Computed values

We ran DFT-r2SCAN on orthorhombic ordered K<sub>0.5</sub>Rb<sub>1.5</sub>CdCl<sub>2</sub>Br<sub>2</sub> (Amm2) and found that its energy of mixing from Rb2CdCl2Br2 and K2CdCl2Br2 in the I4/mmm structure is 0.771 meV/atom. When orthorhombic KRbCdCl<sub>2</sub>Br<sub>2</sub> (Cmcm) is calculated with MS1, the energy of mixing from Rb2CdCl2Br2 and K2CdCl2Br2 in the I4/mmm structure is 1.426 meV/atom.